Calculated properties

zinc blende AlAs (F-43m), oxygen replacing arsenic, charge state +1, C_3v symmetry / r2SCAN (remark: the structure may be metastable in r2SCAN) / mean distance from O to 3 Al neighbours (for the defect's O, 64-site cell, one k-point): 1.936 Å / net spin moment: 0 μB